Computed values

* wurtzite gallium nitride [P63mc, hexagonal], lithium substituting for gallium, charge +1, spin 3/2, about Cs symmetry, nucleus: Ga with 4 N at 1.93 to 1.95 Å, 1.95 Å from the atom with the most spin: DD-PBE0 on HSE06 geometries (remark: a lower, rearranged state exists; the ground state is unsure) CQ(⁶⁹Ga) 13.6 MHz, integrated spin magnetization in the atom's Voronoi volume -0.006 electrons